DFT results

According to SCAN+rVV10, Cu₄Ag₂Al₉ (C2) has a calculated E_gap of 0.0 eV.
At the r2SCAN meta-GGA level, NbTaGe (I4/mmm) shows an atomic volume of 17 Å³ per atom.
According to PET-OMAD-S (machine-learned potential), Ta₄Mo₃W (P4/mmm) has a bulk modulus K of 219 GPa.
At the WC level, In₄N₂PSb (Amm2) shows an atomic volume of 22 Å³ per atom.
According to rev-vdW-DF2, AuS₂Cl (C222₁) (-1% uniaxial strain along [100]) has a conduction-band effective mass of 0.40 mₑ.
According to HSE06 hybrid DFT, alpha′-Ag₃In (+1.2% uniaxial strain along [110]) has a calculated E_gap of 0.0 eV.
According to mBEEF, BaHfAs2O8 (C2/m) has an atomic volume of 16 Å³ per atom.
According to r2SCAN meta-GGA, Cd₄MgS₅ (I4̄m2) has a θD from elastic constants of 235.8 K.